First-principles data

compound, space group, system, theory, remark, result
NaErCl4, P2/c, "(010) surface, ending in 2 Cl over Na", r2SCAN+rVV10, -, surface energy 0.25 J/m2
cotunnite hafnia, -, "O vacancy, site 4c at 0.48 0.25 0.84", r2SCAN with HSE06 band edges, further charges may be stable, zero-phonon line for hole capture in charge state +1 3.63 eV; reorganisation energy λ for hole capture by a centre of charge +1 1.07 eV; mean phonon energy ħω for hole capture at q = +1 49 meV; lower-bound Huang-Rhys factor for capture of a hole by the defect with charge +1 21.8; crossing-point barrier for nonradiative multiphonon hole capture by the center in charge state +1 1.53 eV; vertical emission energy for radiative hole capture by the +1 state 2.56 eV
SrIr2Ge2, I4/mmm, "(103) surface, ending in Ir over Ge", r2SCAN, -, surface energy 1.19 J/m2
W(S1−xSex)2 (x = 0.375), "P63/mmc, No. 194", randomly substituted solid solution, r2SCAN+rVV10, -, average first-neighbour W–S interatomic distance 2.41 Å; average first-neighbour W–Se interatomic distance 2.53 Å
Ba3InP3, "Pnma, No. 62", -, r2SCAN+rVV10, -, calculated energy band gap 0.84 eV
chalcopyrite copper indium sulfide, "I-42d, No. 122", "neutral Cu vacancy, Cu-rich", r2SCAN, -, formation energy of the unrelaxed defect 0.78 eV
double perovskite calcium magnesium tungstate, -, "N atom occupying an O lattice site, site 4e at 0.26 0.72 0.45, in the growth that favours it most", r2SCAN with HSE06 band edges, further charges may be stable, defect formation energy with E_F halfway between the VBM and CBM 2.11 eV
Cu2HfSe3, C2/m, "interstitial H, in the growth that favours it most", r2SCAN with HSE06 band edges, -, defect formation energy with E_F halfway between the VBM and CBM 1.77 eV
(010)-oriented barium iridate surface, "C2/c, No. 15", "terminated by half a plane of Ba2Ir2, with O beneath", r2SCAN, -, Δz of surface Ir (positive away from the slab center) -0.72 Å; Δz of surface Ba (positive away from the slab center) -0.14 Å
(100)-oriented AsCa2OSbSr2 surface, "I4mm, No. 107", "AsCa2OSbSr2-terminated, with AsCa2OSbSr2 beneath, from the bulk band edges", HSE06, -, electron affinity 2.20 eV
MoO6TeZn, "P21212, No. 18", Ho atom occupying a Te lattice site, HSE06, 4f levels left out, (−/+) charge transition level above the VBM 1.37 eV; (−/+) charge transition level below the CBM 2.76 eV
AlCu3, "Pmmn, No. 59", P in dilute solid solution, r2SCAN, it replaces Al; with a chemical potential of -0.69 eV for the replaced atom, dissolution energy from the elemental solute 0.33 eV
SrIn2S4, Fddd, "Li on Sr's site, site 8b at 0.12 0.12 0.62", r2SCAN+rVV10 with HSE06 band edges, further charges may be stable, emission linewidth at 300 K for electron capture by the 0 charge state 0.44 eV
Sr3Ta2O8, C2/c, "(001) surface, ending in half a plane of Sr over O, O, Ta, O, O, Sr, O, O, Ta, O, O, 2 Sr and O, from the bulk band edges", HSE06, -, E_vac − E_VBM 6.97 eV
(100)-oriented As7Ga8P surface, "F-43m, No. 216", "terminated by half a plane of Ga, with As3P beneath, from the bulk band edges", HSE06, -, E_vac − E_VBM 4.98 eV
ZnxCd1−xS (x = 0.636), "F-43m, No. 216", randomly substituted solid solution, HSE06, -, calculated energy band gap 2.76 eV